Calculated properties

At the r²SCAN level, a (111) slab of fluorite-type radium fluoride shows a surface energy of 0.3 J m-2.